Computed values

DFT (PBEsol) run on tetragonal Ca2Ru3CoGe4 [P-4m2], Os dopant on a Ru site (Os_Ru) (site 1 of 3), 1/9 substitution (remark: doubtful: it relaxed to a cell whose proportions differ from the given one's by over 8%) finished: substitutional energy = 0.66 eV